According to r2SCAN+rVV10, a freestanding (011)-oriented HfO₂ thin film 6 cation layers thick, cut from the ferroelectric orthorhombic Pca2_1 phase (c-axis polarization, per 37 Å² cell: 1 extra F⁻ on the positive side, 1 F in place of O on the negative side) (remark: not checked against measurements; the bare film is only metastable) has an energy change from the bare film (per pair of charges put on the faces, taking up HF and giving off H2O, negative if favorable) of -4.453 eV and a change in ionisation energy from the bare film (from the bulk band edge, mean of both faces) of 1.04 eV. According to LDA on r2SCAN+rVV10 geometries, a freestanding (001)-oriented Hf₀.₅Zr₀.₅O₂ thin film 3 cation layers thick, cut from the ferroelectric orthorhombic Pca2_1 phase (2 H₂O adsorbed per side and 1 H⁺ moved to the negative side from the positive side for every 26 Å², alternately stacked Hf and Zr planes, polar direction parallel to c) (remark: not checked against measurements; the bare film is only metastable) has an energy change from the bare film (per cell, taking up H2O, negative if favorable) of -10.020 eV.